compound	symmetry	case	method	result
Cs4Cu2Cd5S8	No. 30	-	DFT-r2SCAN	bulk modulus 24 GPa
In2TiS5	P-1	(001) surface	r2SCAN+rVV10	ionization potential (IP) 6.51 eV